Calculated properties

Formula	Symmetry	Functional	Electron DOS effective mass [m₀]	Effective density of states at the conduction band edge at 300 K [per cm³]	Energy separation between the two lowest conduction bands [eV]	Effective mass of holes [m₀]	Hole density-of-states effective mass [m₀]	Nv at 300 K [per cm³]
K2SrGeCl6	R3	r²SCAN+rVV10	5.0	2.8e+20	0.03	2.1	2.2	8.3e+19